ordered Hg$_{0.5}$Zn$_{0.5}$S$_{0.5}$Te$_{0.5}$ [Pmm2], +0.8% biaxial strain in the (001) plane by PET-OMat-S+D3(BJ) (machine-learned potential) -> volume 26.9 Å³ per atom
Y2MnNiO6 [P21/c] by PBE+U -> energy of formation -2.87 eV per atom
Cd$_{2}$HgS$_{3}$ [Imm2] by DFT-PBE -> calculated smallest direct gap 0.473 eV
SrAl$_{2}$TiO$_{6}$ [R32], at 1.5 GPa by GLLB-SC -> hole mass (harmonic mean over directions) 1.472 m_e
Ba$_{2}$PbTiO$_{6}$ [Pmm2] by DFT-r2SCAN -> calculated band gap 0.62 eV
CoNi2Cu2 [R3m], +1% biaxial strain in the (0001) plane, other dimensions held by DFT-PBE -> density of states within about 0.2 eV of the Fermi level 1.001 states/eV per atom, spin polarisation near the Fermi level -62.44 %, largest spin moment on one atom 1.676 μB, energy relative to the unstrained cell 2.906 meV/atom, mean in-plane stress, positive in tension 4.020 GPa
FeNbSe$_{4}$ [P-6m2], +1.5% uniaxial strain along [11-20], other dimensions held by DFT (LDA) -> calculated band gap 0.00 eV
aluminum niobate [Cmmm], +2% biaxial strain in the (001) plane by rSCAN -> hole mass (harmonic mean over directions) 1.802 m_e
ScPb$_{2}$TaO$_{6}$ [Pmm2], +2% uniaxial strain along [001] by DFT-PBE -> lattice constant a 4.027 Å, lattice constant b 8.156 Å, lattice constant c 4.366 Å, density 8.526 g/cm³, mean distance to the nearest neighbour 2.055 Å, shortest distance from Sc to its first shell of neighbours 2.004 Å
silicon carbide [P6$_{3}$/mmc] by revPBE (remark: doubtful: it includes the strain energy of another functional's geometry) -> energy of formation 0.53 eV per atom [experiment: SiC (3C, F-43m): formation enthalpy = -62.7 kJ/mol (298 K)]
Li$_{2}$PbGeSe$_{4}$ [I-4] by DFT-PBEsol -> hole mass (harmonic mean over directions) 0.796 m_e
ordered W$_{0.75}$Mo$_{0.25}$Ge$_{0.25}$Si$_{1.75}$ [Cm], -1.2% biaxial strain in the (001) plane by DFT-PBEsol -> calculated band gap 0.00 eV